First-principles data

Within PBEsol + harmonic transition-state theory on rescaled r2SCAN geometries and vibrations, helium interstitial migration in Ru$_{2}$Al$_{3}$ in I4/mmm (in the fastest direction, within the (001) plane) (remark: not checked against measurements; most of the impurity would be trapped at vacancies, so a measured diffusivity would be lower; reaching this path from the most stable site may cost more) is found to have a log₁₀ D (D in m²/s) at 100 °C of -11.4, a log₁₀ D (D in m²/s) at 400 °C of -9.0, a log₁₀ D (D in m²/s) at 800 °C of -8.0, an Arrhenius activation energy E$_{a}$ of diffusion at 400 °C of 0.38 eV and a log10 of the diffusion pre-exponential factor D$_{0}$ (m²/s) at 400 °C of -6.2.

Within r²SCAN, Ga_Zn-doped Zn$_{2}$SnO$_{4}$ (P$_{4122}$) at 12.5% site fraction, 3.1×10²¹ Ga/cm³ (periodic array of neutral dopants, site beside 6 O, at the undoped r2SCAN lattice, site symmetry 2) (remark: not checked against measurements; another form is close in energy, and other methods may prefer it) is found to have a c-axis lattice strain upon cell relaxation of 0.487 %, a lattice strain perpendicular to the c axis upon cell relaxation of 0.281 %, a linear lattice strain per unit dopant concentration of 1.13 Å³ and a calculated lattice-strain contribution to the doping-induced band gap change of -0.048 eV.

Within RPBE, Ge diffusion along the Cu(111)/Si-terminated 3C-SiC(111) coincidence interface (matched at 13:9 surface cells, rotated by 13.9°, SiC strained by -1.4% and -1.4%) (remark: the same calculation in r2SCAN missed its lab check; an idealized interface) is found to have a diffusion activation energy along [-101], including any defect formation of 1.62 eV, a diffusion activation energy along [1-21], including any defect formation of 1.62 eV, a minimum activation energy over directions, referenced to bulk diffusion of 0.10 eV and an activation energy in the easiest direction minus the bulk value, plus the segregation energy of -0.29 eV.

A Zn atom (bonded to 4 O; 3.10 Å from the defect) at an O vacancy holding one H (charge -1; as H on metal; the missing O was bonded to 1 In and 2 Ga; nearest metals Ga at 1.6 Å, In at 1.7 Å, Ga at 2.1 Å, In at 3.5 Å and In at 3.6 Å) in a-In–Ga–Zn–O with cation ratio In:Ga:Zn = 4:1:1 was studied in LAK on r2SCAN geometries (remark: such values missed their lab check; a learned potential made the glass; it may ionize in a larger cell; metals trap two of the electrons, and in HSE06 such forms are almost never as stable as charge +1; the sign means little, as η is near 1), where its nuclear quadrupole coupling constant C_Q of ⁶⁷Zn equals -21.7 MHz.